According to HSE06 hybrid DFT, interstitial O at the Ge/Si0.25Ge0.75(001) interface (impurity sheet density 1.59×10¹⁴ cm⁻²) (remark: the alloy is an ordered stand-in) has an energy relative to the main interface site (as an interstitial, in the interior of Si0.25Ge0.75) of -0.02 eV, an energy relative to the main interface site (as an interstitial, in the interface) of 0.00 eV and an energy relative to the main interface site (as an interstitial, in the interior of Ge) of 1.80 eV.

According to HSE06 hybrid DFT, nickel in an interstitial site at the dimer-containing SiO2/Si(001) interface (impurity sheet density 1.69×10¹⁴ cm⁻²) (remark: another sort of site lies lower; energies inside the oxide are probably several eV too high; an idealized interface; this method failed its lab check) has an energy relative to the main interface site (as an interstitial, in the interior of Si) of 0.21 eV, an energy relative to the main interface site (as an interstitial, in the interface) of 0.00 eV, an energy relative to the main interface site (in place of O, in the interface) of -0.18 eV and an energy relative to the main interface site (as an interstitial, in the interior of SiO2) of 2.74 eV.

According to HSE06 hybrid DFT, antimony replacing germanium at the interface between NiGe(001) and Ge(001) (impurity sheet density 1.03×10¹⁴ cm⁻²) (remark: the contact is strongly strained; an idealized interface; the same calculation in r2SCAN failed its lab check) has an energy relative to the main interface site (in place of Ge, in the interior of Ge) of 1.16 eV, an energy relative to the main interface site (in place of Ge, in the third atomic layer of Ge) of 0.38 eV, an energy relative to the main interface site (in place of Ge, in the first atomic layer of Ge) of -0.01 eV, an energy relative to the main interface site (in place of Ge, in the third atomic layer of NiGe) of 0.00 eV and an energy relative to the main interface site (in place of Ge, in the interior of NiGe) of 0.67 eV.

According to HSE06 hybrid DFT, Ga in place of Si at the interface of SiO2 on Si(001), model with a dimer (1.69×10¹⁴ per cm²) (remark: a nearly equal site gives another shift; energies inside the insulator are largely the cost of charging the slab; an idealized interface; this method failed its lab check) has an energy relative to the main interface site (in place of Si, in the interior of Si) of 0.09 eV and an energy relative to the main interface site (in place of Si, in the third atomic layer of Si) of 0.00 eV.

At the r2SCAN meta-GGA level, substitutional In on the Si site at the β-Si3N4/Si(111) interface (impurity sheet density 1.95×10¹⁴ cm⁻²) (remark: energies inside the insulator are largely the cost of charging the slab; an idealized interface; this method failed its lab check) shows an energy relative to the main interface site (in place of Si, in the interior of Si) of 0.84 eV, an energy relative to the main interface site (in place of Si, in the sixth atomic layer of Si) of 0.73 eV, an energy relative to the main interface site (in place of Si, in the third atomic layer of Si) of 0.29 eV, an energy relative to the main interface site (in place of Si, in the second atomic layer of Si) of 0.75 eV, an energy relative to the main interface site (in place of Si, in the first atomic layer of Si) of 0.00 eV and an energy relative to the main interface site (in place of Si, in the interior of β-Si3N4) of 4.84 eV.

According to HSE06 hybrid DFT, Na as an interstitial at the interface of β-Si3N4 on Si(111) (1.95×10¹⁴ per cm²) (remark: another sort of site lies lower; an idealized interface; this method failed its lab check) has an energy relative to the main interface site (as an interstitial, in the interior of Si) of 1.98 eV, an energy relative to the main interface site (in place of N, in the interface) of -0.41 eV and an energy relative to the main interface site (as an interstitial, in the interface) of 0.00 eV.

According to r2SCAN meta-GGA, sulfur replacing germanium at the interface between NiGe(001) and Ge(001) (impurity sheet density 1.03×10¹⁴ cm⁻²) (remark: the contact is strongly strained; an idealized interface; this method failed its lab check) has an energy relative to the main interface site (in place of Ge, in the interior of Ge) of 2.15 eV, an energy relative to the main interface site (in place of Ge, in the seventh atomic layer of Ge) of 1.91 eV, an energy relative to the main interface site (in place of Ge, in the third atomic layer of Ge) of 0.72 eV, an energy relative to the main interface site (in place of Ge, in the first atomic layer of Ge) of 0.16 eV, an energy relative to the main interface site (as an interstitial, in the interface) of -0.02 eV and an energy relative to the main interface site (in place of Ge, in the interface) of 0.02 eV.

At the HSE06 hybrid DFT level, F interstitial at the NiSi(212)/Si(001) interface (impurity sheet density 1.69×10¹⁴ cm⁻²) (remark: another sort of site lies lower; the contact is strongly strained; a lone dopant may differ; an idealized interface; the same calculation in r2SCAN failed its lab check) shows an energy relative to the main interface site (as an interstitial, in the interior of Si) of 1.62 eV, an energy relative to the main interface site (as an interstitial, in the interface) of 0.00 eV and an energy relative to the main interface site (as an interstitial, in the interior of NiSi) of 3.29 eV.